Computed values

At the SevenNet-0 (machine-learned potential) level, ordered CdS0.5Se0.5 (space group P3m1) shows an energy per atom referenced to the Pmc21 atomic arrangement of 4.488 meV/atom.
According to DFT (PBE), SnGeSe2 (space group Cm) (remark: doubtful: it includes the strain energy of another functional's geometry) has an energy per atom referenced to the Pmc21 atomic arrangement of 0.055 meV/atom.
According to hybrid DFT (HSE06), MgZnO2 (space group P3m1) (remark: doubtful: it includes the strain energy of another functional's geometry) has an energy per atom referenced to the Pmc21 atomic arrangement of 2.012 meV/atom.
According to DFT (PBE), ordered In0.5Ga0.5As0.5P0.5 (space group Pm) has an energy per atom referenced to the Pmc21 atomic arrangement of 13.06 meV/atom.